Within DFT-PBEsol, B1 MgO with 2 substitutional Sr on the Mg sublattice per 16-formula-unit supercell (one quasi-random cell, stress-free) (remark: not checked against measurements) is found to have an energy relative to 0.875 rock-salt MgO + 0.125 rock-salt SrO of 227.2 meV per formula unit.